Simulation summary

compound	space group	case	theory	result
Mg5SeS4	C2/m	temperature: 300, grain: 20	Boltzmann equation in the hybrid HSE06	average κL at 300 K (HSE06, BTE) 5.36 W/(m·K); smallest principal value of the HSE06 BTE lattice thermal conductivity tensor at 300 K 4.01 W/(m·K); κL,max/κL,min at 300 K (HSE06, BTE) 1.68; avg. phonon linewidth/frequency (300 K, BTE, HSE06) 2.00 %; off-diagonal fraction κOD/κL at 300 K from phonon Boltzmann transport at the HSE06 level 9.08 %; κl,avg (HSE06, T = 300 K, grain size 20 nm) 2.68 W/(m·K)
GaAl4Sb5	I-4	temperature: 300	Boltzmann equation in the hybrid HSE06	average κL at 300 K (HSE06, BTE) 41.00 W/(m·K); smallest principal value of the HSE06 BTE lattice thermal conductivity tensor at 300 K 39.90 W/(m·K); κL,max/κL,min at 300 K (HSE06, BTE) 1.04; mean phonon Γ/ω (HSE06, 300 K) 0.3 %; off-diagonal fraction κOD/κL at 300 K from phonon Boltzmann transport at the HSE06 level 0.20 %